Calculations on a neutral Te monovacancy (next to 1 Hf and 2 Ta) in HfSe2TaTe2 in P-1 (24-atom cell, from the pure elements) with optPBE-vdW (remark: doubtful: it includes the strain energy of another functional's geometry) yield an E_form of 2.19 eV.
Calculations on a neutral Ar interstitial in AgSn2TeSe3 in R-3m (28-atom cell, from the pure elements) with optB88-vdW (remark: doubtful: it includes the strain energy of another functional's geometry) yield an E_form of 0.50 eV.